r2SCAN+rVV10 gives Y2PS (I41/amd) a magnetic moment of 0.0 μB/atom.
DFT-r2SCAN gives hexagonal LaPd₃Pt₂ (P6/mmm) a magnetic moment of 0.0 μB/atom.
r2SCANh gives rhombohedral KIrS₂ (R-3m) a magnetic moment of 0.0 μB/atom.
DFT-r2SCAN gives orthorhombic ZrTa₂C (Cmmm) a magnetic moment of 0.0 μB/atom.
DFT-r2SCAN predicts that Nb8Zn (I4/mmm) has a magnetic moment of 0.0 μB/atom.
DFT-r2SCAN predicts that triclinic In₃Al₈BiP₁₂ (P1) has a magnetic moment of 0.0 μB/atom.
DFT-r2SCAN gives orthorhombic VFeAs₂ (Pmc2₁) a magnetic moment of 0.0 μB/atom.
r2SCAN+rVV10 predicts that triclinic RuHg₇As₁₆ (P1) has a magnetic moment of 0.0 μB/atom.
HSE06+D3 gives In2SnBr6 (R3) a magnetic moment of 0.0 μB/atom.
r2SCAN+rVV10 predicts that tetragonal In₅AsP₄ (I-4) has a magnetic moment of 0.0 μB/atom.
DFT-r2SCAN predicts that NdNiGa (Pnma) (remark: 4f moments left out) has a magnetic moment of 0.0 μB/atom.
r2SCAN+rVV10 predicts that orthorhombic KGe₃AsP₂ (Pmc2₁) has a magnetic moment of 0.0 μB/atom.
DFT-r2SCAN predicts that cubic ScZr₃BN₃ (Pm-3m) has a magnetic moment of 0.0 μB/atom.
DFT-r2SCAN gives orthorhombic ZrFe₃Ge₂ (Pnma) (remark: the magnetic order is undecided) a magnetic moment of 0.0 μB/atom.
DFT-r2SCAN gives triclinic Ni₁₃Pd₂ (P-1) a magnetic moment of 0.7 μB/atom.
DFT-r2SCAN predicts that orthorhombic Mn₃Pt₇ (Cmmm) has a magnetic moment of 0.0 μB/atom.